Calculated properties

Q: What does MACE-MPA-0 (machine-learned potential) give for orthorhombic LaInO3 (Pnma)?
A: The formation energy is -2.68 eV per atom.

Task: estimate the r2SCAN-L result for InSbS₄ (#10) (remark: doubtful: it includes the strain energy of another functional's geometry).
Answer: formation energy -0.39 eV per atom

Q: What does HSE06 give for Y₂PtGa₂ (#12) (remark: doubtful: it includes the strain energy of another functional's geometry)?
A: The formation energy is -1.05 eV per atom.

Task: estimate the r2SCAN+rVV10 result for CaRhPtGa₂ (#129) (remark: doubtful: it includes the strain energy of another functional's geometry).
Answer: formation energy -0.88 eV per atom

Task: estimate the SevenNet-0 (machine-learned potential) result for YNbO₄ (#141).
Answer: formation energy -3.04 eV per atom

Q: What does r²SCAN give for Hf₅Si₄ (#92)?
A: The formation energy is -0.84 eV per atom.

Q: What does PET-MAD-S 1.6 (machine-learned potential) give for Sc₄Ga₂AlBN₈ (#1)?
A: The formation energy is -1.29 eV per atom.

Q: What does PBEsol give for AgAl₂Cu₂ (#83)?
A: The formation energy is -0.15 eV per atom.